According to r2SCAN+rVV10//rev-vdW-DF2, the reaction RhCp(CO)2* + O* → RhCp(CO)* + CO2* on Rh(111) (remark: this method puts whole depositions too far uphill; the slab's lower magnetic state isn't used) has a reaction energy with each species adsorbed separately of 0.37 eV.
At the r2SCAN+rVV10 level, an isolated slab with 4 metal-atom layers built from bulk ferroelectric Pca21 HfO2 in the (011) orientation (P along [001], double-sided H2O adsorption (3 per face) with 1 H⁺ removed at P+ and re-adsorbed at P−, all per 37 Å² cell) (remark: not checked against measurements) shows a ⟨q_Bader⟩ of cations in cation layer 1 (numbered from the surface that P points to) of 2.66 e, a ⟨q_Bader⟩ of cations in cation layer 2 (numbered from the surface that P points to) of 2.67 e, a ⟨q_Bader⟩ of cations in cation layer 3 (numbered from the surface that P points to) of 2.66 e and a ⟨q_Bader⟩ of cations in cation layer 4 (numbered from the surface that P points to) of 2.65 e.
At the transition-state theory on optB88-vdW//r2SCAN+rVV10 level, tetrakis(dimethylamido)hafnium adsorbed on a full inhibitor layer of bis(dimethylamino)dimethylsilane (bound by SiMe2(NMe2)2 → SiC6H17N2* + ½ H2; 1.9 per nm²) on clean ruthenium (0001) surface (10 Pa gas pressure, 1.57 nm² cell) (remark: not checked against measurements; with estimated vibrations) shows a lg θeq for molecular adsorption at 250 °C, with no reactions considered of -7.6.
At the transition-state theory on optB88-vdW//r2SCAN+rVV10 level, the reaction HfCl4 → HfCl3* + Cl* on OH-terminated amorphous Ta2O5 (4.7 OH nm⁻²) (10 Pa gas pressure, 1.27 nm² cell) (remark: r2SCAN+rVV10 missed its lab check on sticking probabilities; an unconfirmed saddle; one patch of a glass that a learned potential made; the slab has a lower form; with estimated vibrations) shows a log10[k(250 °C)/s⁻¹] for the adsorbed precursor state reacting of 6.9.